DFT results

LDA predicts that a neutral In vacancy in rock-salt InN (Fm-3m) (32-atom cell) (remark: doubtful) has a density of states within about 0.4 eV of the Fermi level of 0.376 states/eV per atom.
PBEsol predicts that monoclinic HfO2 (P21/c) has an energy of formation of -3.6 eV per atom. Experiment gives it a formation enthalpy of -1144.7 kJ/mol (monoclinic, 298 K).
PBEsol predicts that Cu substituting for Zn in ZnF2 (Pbcn) (12.5% Cu) has a net spin moment of the cell of 1 μB and a largest spin moment on one atom of 0.719 μB.
r2SCAN gives the (100) face of calcium palladium germanide CaPd2Ge2 (I4/mmm) (8.5 Å thick film) a density of states within about 0.2 eV of the Fermi level of 0.519 states/eV per atom.
BLYP predicts that the (11-20) surface of Co2AsI (P-6m2) (10.8 Å film) (remark: doubtful: it includes the strain energy of another functional's geometry) has a surface energy of 0.0 J/m².
LDA gives Ge2PBr (Pmn21) a mean electron mass of 0.36 electron masses.
rSCAN predicts that Ni substituting for Si in ZrCuSiAs (P4/nmm) (25% Ni) has a density of states within about 0.4 eV of the Fermi level of 0.320 states/eV per atom.
PBE+D3(BJ) gives Cu2WS2Se2 (Fmm2) a hole mass (harmonic mean over directions) of 0.700 m_e.